1. HfTiO4 [P-3m1]: r2SCAN+rVV10 calculated direct gap Eg,dir 2.856 eV